Calculated properties

crystal  case  theory  remark  result
rutile SnO2  Be substituting for Sn, charge -2, Be relaxed off the site, no free-carrier scattering, 1e20 defects/cm³  HSE06 (partly with r2SCAN force constants) + T-matrix and Boltzmann transport  the same calculation in r2SCAN missed its lab check on dopants that give free carriers  average phonon-defect relaxation rate 1/τ at 1.5 THz, mass mismatch only 0.58 ns⁻¹; average phonon-defect relaxation rate 1/τ at 2 THz, mass mismatch only 1.8 ns⁻¹; average phonon-defect relaxation rate 1/τ at 3 THz, mass mismatch only 9.2 ns⁻¹; average phonon-defect relaxation rate 1/τ at 4 THz, mass mismatch only 29 ns⁻¹; average phonon-defect relaxation rate 1/τ at 6 THz, mass mismatch only 63 ns⁻¹; average phonon-defect relaxation rate 1/τ at 8 THz, mass mismatch only 33 ns⁻¹
zinc-blende GaAs  Ni substituting for Ga, neutral, 3 unpaired electrons, 1e20 defects/cm³  HSE06 (partly with r2SCAN force constants) + T-matrix and Boltzmann transport  the same calculation in r2SCAN missed its lab check; leaves out scattering by the defect's spin or reorientation; from a small supercell, whose images affect the defect strongly  average phonon-defect relaxation rate 1/τ at 0.5 THz, mass mismatch only 0.00026 ns⁻¹; average phonon-defect relaxation rate 1/τ at 1 THz, mass mismatch only 0.0050 ns⁻¹; average phonon-defect relaxation rate 1/τ at 1.5 THz, mass mismatch only 0.037 ns⁻¹; average phonon-defect relaxation rate 1/τ at 2 THz, mass mismatch only 0.28 ns⁻¹; average phonon-defect relaxation rate 1/τ at 3 THz, mass mismatch only 1.3 ns⁻¹; average phonon-defect relaxation rate 1/τ at 4 THz, mass mismatch only 0.19 ns⁻¹